DFT results

| Crystal | Space group | Functional | Result |
|---|---|---|---|
| double perovskite Ca₂FeSbO₆ | - | r2SCAN+U | conduction-band density-of-states effective mass 1.9 m0; effective density of states at the conduction band edge at 300 K 6.4e+19 cm^-3; ΔE to next CB (same spin) 0.08 eV; hole mass 1.4 m0; m_h* (DOS) 2.4 m0; valence-band effective DOS at 300 K 9.1e+19 cm^-3 |
| As1 Br2 La3 S5 | Cc | r2SCAN+rVV10 | conduction-band density-of-states effective mass 2.0 m0; effective density of states at the conduction band edge at 300 K 7.2e+19 cm^-3; gap to the next-higher conduction band 0.21 eV; hole mass 1.3 m0; m_h* (DOS) 1.6 m0; valence-band effective DOS at 300 K 5.2e+19 cm^-3 |
| Na3H2F | P-3m1 | r²SCAN | conduction-band density-of-states effective mass 0.57 m0; effective density of states at the conduction band edge at 300 K 1.1e+19 cm^-3; gap to the next-higher conduction band 3.63 eV; hole mass 3.6 m0; m_h* (DOS) 13 m0; valence-band effective DOS at 300 K 1.1e+21 cm^-3 |
| Cl6 Li1 Re1 Tl1 | P-31c | r2SCAN+rVV10 | conduction-band density-of-states effective mass 9.0 m0; effective density of states at the conduction band edge at 300 K 6.8e+20 cm^-3; ΔE to next CB (same spin) 0.00 eV; hole mass 3.9 m0; m_h* (DOS) 3.4 m0; valence-band effective DOS at 300 K 1.5e+20 cm^-3 |
| Cs₂Mg(SeO₄)₂·6H₂O Tutton's salt | - | r²SCAN | conduction-band density-of-states effective mass 0.62 m0; effective density of states at the conduction band edge at 300 K 1.2e+19 cm^-3; gap to the next-higher conduction band 0.49 eV; hole mass 32 m0; m_h* (DOS) 18 m0; valence-band effective DOS at 300 K 2e+21 cm^-3 |
| Na2CuInF7 | Pnma | r²SCAN | conduction-band density-of-states effective mass 12 m0; effective density of states at the conduction band edge at 300 K 1e+21 cm^-3; ΔE to next CB (same spin) 0.00 eV; hole mass 22 m0; m_h* (DOS) 12 m0; valence-band effective DOS at 300 K 9.9e+20 cm^-3 |
| B1 Ca1 F5 | C2/c | r²SCAN | conduction-band density-of-states effective mass 0.66 m0; effective density of states at the conduction band edge at 300 K 1.4e+19 cm^-3; gap to the next-higher conduction band 1.28 eV; hole mass 17 m0; m_h* (DOS) 35 m0; valence-band effective DOS at 300 K 5.1e+21 cm^-3 |
| C₃H₁₂BiCl₃N₆S₃ | Cc | r2SCAN+rVV10 | conduction-band density-of-states effective mass 2.9 m0; effective density of states at the conduction band edge at 300 K 1.2e+20 cm^-3; gap to the next-higher conduction band 0.04 eV; hole mass 5.7 m0; m_h* (DOS) 8.0 m0; valence-band effective DOS at 300 K 5.7e+20 cm^-3 |
| Cs1 Ge1 O3 Rb1 | C2/m | r²SCAN | conduction-band density-of-states effective mass 0.42 m0; effective density of states at the conduction band edge at 300 K 6.9e+18 cm^-3; gap to the next-higher conduction band 1.99 eV; hole mass 14 m0; m_h* (DOS) 17 m0; valence-band effective DOS at 300 K 1.7e+21 cm^-3 |
| B1 Mg1 O4 V1 | Cmcm | r2SCAN+U | conduction-band density-of-states effective mass 7.5 m0; effective density of states at the conduction band edge at 300 K 5.1e+20 cm^-3; ΔE to next CB (same spin) 0.00 eV; hole mass 8.4 m0; m_h* (DOS) 13 m0; valence-band effective DOS at 300 K 1.1e+21 cm^-3 |
| Br6 K1 Nb1 | C2/c | r2SCAN+rVV10 | conduction-band density-of-states effective mass 2.2 m0; effective density of states at the conduction band edge at 300 K 8.2e+19 cm^-3; gap to the next-higher conduction band 0.10 eV; hole mass 4.7 m0; m_h* (DOS) 9.8 m0; valence-band effective DOS at 300 K 7.7e+20 cm^-3 |
| Sn3GeO8 | Immm | r²SCAN | conduction-band density-of-states effective mass 0.22 m0; effective density of states at the conduction band edge at 300 K 2.7e+18 cm^-3; gap to the next-higher conduction band 3.43 eV; hole mass 1.6 m0; m_h* (DOS) 1.5 m0; valence-band effective DOS at 300 K 4.6e+19 cm^-3 |
| Fr1 I6 K5 | C2/m | r2SCAN+rVV10 | conduction-band density-of-states effective mass 0.34 m0; effective density of states at the conduction band edge at 300 K 4.9e+18 cm^-3; gap to the next-higher conduction band 1.34 eV; hole mass 2.7 m0; m_h* (DOS) 3.0 m0; valence-band effective DOS at 300 K 1.3e+20 cm^-3 |
| As1 Cs2 Na1 O4 | P2₁/m | r²SCAN | conduction-band density-of-states effective mass 0.42 m0; effective density of states at the conduction band edge at 300 K 6.8e+18 cm^-3; gap to the next-higher conduction band 1.29 eV; hole mass 7.4 m0; m_h* (DOS) 11 m0; valence-band effective DOS at 300 K 9.1e+20 cm^-3 |
| Nb3 O10 Sr2 Tl1 | P4/mmm | r²SCAN | conduction-band density-of-states effective mass 0.89 m0; effective density of states at the conduction band edge at 300 K 2.1e+19 cm^-3; gap to the next-higher conduction band 0.49 eV; hole mass 2.3 m0; m_h* (DOS) 4.8 m0; valence-band effective DOS at 300 K 2.6e+20 cm^-3 |
| YScCF2 | P3m1 | r²SCAN | conduction-band density-of-states effective mass 1.7 m0; effective density of states at the conduction band edge at 300 K 5.4e+19 cm^-3; gap to the next-higher conduction band 2.40 eV; hole mass 2.2 m0; m_h* (DOS) 7.7 m0; valence-band effective DOS at 300 K 5.4e+20 cm^-3 |
| H3 K1 Na1 Rb1 | P2₁/m | r²SCAN | conduction-band density-of-states effective mass 0.62 m0; effective density of states at the conduction band edge at 300 K 1.2e+19 cm^-3; gap to the next-higher conduction band 0.12 eV; hole mass 4.1 m0; m_h* (DOS) 4.9 m0; valence-band effective DOS at 300 K 2.7e+20 cm^-3 |
| AcNF | C2/m | r²SCAN | conduction-band density-of-states effective mass 1.6 m0; effective density of states at the conduction band edge at 300 K 5e+19 cm^-3; gap to the next-higher conduction band 1.95 eV; hole mass 1.1 m0; m_h* (DOS) 2.4 m0; valence-band effective DOS at 300 K 9.4e+19 cm^-3 |
| Ba2 N3 Nb1 | C2/c | r²SCAN | conduction-band density-of-states effective mass 1.4 m0; effective density of states at the conduction band edge at 300 K 4.1e+19 cm^-3; gap to the next-higher conduction band 0.18 eV; hole mass 3.1 m0; m_h* (DOS) 3.1 m0; valence-band effective DOS at 300 K 1.4e+20 cm^-3 |
| Se2 Y1 | P2₁/c | r²SCAN | conduction-band density-of-states effective mass 0.42 m0; effective density of states at the conduction band edge at 300 K 6.7e+18 cm^-3; gap to the next-higher conduction band 0.62 eV; hole mass 0.16 m0; m_h* (DOS) 1.9 m0; valence-band effective DOS at 300 K 6.6e+19 cm^-3 |
| O1 S1 Sb2 Sr5 | P4/mmm | r2SCAN+rVV10 | conduction-band density-of-states effective mass 0.34 m0; effective density of states at the conduction band edge at 300 K 4.9e+18 cm^-3; gap to the next-higher conduction band 0.20 eV; hole mass 0.35 m0; m_h* (DOS) 0.91 m0; valence-band effective DOS at 300 K 2.2e+19 cm^-3 |
| Mg6CrN5 | P63/mcm | r²SCAN | conduction-band density-of-states effective mass 25 m0; effective density of states at the conduction band edge at 300 K 3.1e+21 cm^-3; ΔE to next CB (same spin) 0.08 eV; hole mass 45 m0; m_h* (DOS) 20 m0; valence-band effective DOS at 300 K 2.3e+21 cm^-3 |
| HgH2SCl2 | Cmc21 | r2SCAN+rVV10 | conduction-band density-of-states effective mass 0.52 m0; effective density of states at the conduction band edge at 300 K 9.5e+18 cm^-3; gap to the next-higher conduction band 0.81 eV; hole mass 3.5 m0; m_h* (DOS) 3.5 m0; valence-band effective DOS at 300 K 1.7e+20 cm^-3 |
| C18H48Ge4Si | R3 | r2SCAN+rVV10 | conduction-band density-of-states effective mass 0.92 m0; effective density of states at the conduction band edge at 300 K 2.2e+19 cm^-3; gap to the next-higher conduction band 0.53 eV; hole mass 14 m0; m_h* (DOS) 9.0 m0; valence-band effective DOS at 300 K 6.8e+20 cm^-3 |
| In1 La1 Te2 | R3m | r2SCAN+rVV10 | conduction-band density-of-states effective mass 1.5 m0; effective density of states at the conduction band edge at 300 K 4.6e+19 cm^-3; gap to the next-higher conduction band 0.84 eV; hole mass 0.27 m0; m_h* (DOS) 0.26 m0; valence-band effective DOS at 300 K 3.2e+18 cm^-3 |
| monoclinic Na3YCl6 | P21/c | r2SCAN+rVV10 | conduction-band density-of-states effective mass 14 m0; effective density of states at the conduction band edge at 300 K 1.2e+21 cm^-3; gap to the next-higher conduction band 0.00 eV; hole mass 4.1 m0; m_h* (DOS) 4.8 m0; valence-band effective DOS at 300 K 2.7e+20 cm^-3 |
| C₅H₄O₃ | P2₁2₁2₁ | r2SCAN+rVV10 | conduction-band density-of-states effective mass 7.5 m0; effective density of states at the conduction band edge at 300 K 5.1e+20 cm^-3; gap to the next-higher conduction band 0.00 eV; hole mass 5.7 m0; m_h* (DOS) 9.2 m0; valence-band effective DOS at 300 K 7e+20 cm^-3 |
| K2LiScP2 | Ibam | r2SCAN+rVV10 | conduction-band density-of-states effective mass 3.5 m0; effective density of states at the conduction band edge at 300 K 1.6e+20 cm^-3; gap to the next-higher conduction band 0.15 eV; hole mass 0.87 m0; m_h* (DOS) 1.8 m0; valence-band effective DOS at 300 K 5.9e+19 cm^-3 |
| F3 Y1 | P6₃cm | r²SCAN | conduction-band density-of-states effective mass 17 m0; effective density of states at the conduction band edge at 300 K 1.7e+21 cm^-3; gap to the next-higher conduction band 0.00 eV; hole mass 7.3 m0; m_h* (DOS) 6.6 m0; valence-band effective DOS at 300 K 4.2e+20 cm^-3 |
| C2 Cl10 K1 La5 | P2₁/c | r2SCAN+rVV10 | conduction-band density-of-states effective mass 12 m0; effective density of states at the conduction band edge at 300 K 1.1e+21 cm^-3; gap to the next-higher conduction band 0.00 eV; hole mass 26 m0; m_h* (DOS) 16 m0; valence-band effective DOS at 300 K 1.5e+21 cm^-3 |
| Ag1 F6 K1 Na1 | C2 | r²SCAN | conduction-band density-of-states effective mass 14 m0; effective density of states at the conduction band edge at 300 K 1.3e+21 cm^-3; energy offset to the CBM of the other spin channel 0.33 eV; hole mass 40 m0; m_h* (DOS) 21 m0; valence-band effective DOS at 300 K 2.4e+21 cm^-3 |
| Ba5I2O12 | Pnma | r²SCAN | conduction-band density-of-states effective mass 0.76 m0; effective density of states at the conduction band edge at 300 K 1.7e+19 cm^-3; gap to the next-higher conduction band 0.02 eV; hole mass 5.0 m0; m_h* (DOS) 8.9 m0; valence-band effective DOS at 300 K 6.7e+20 cm^-3 |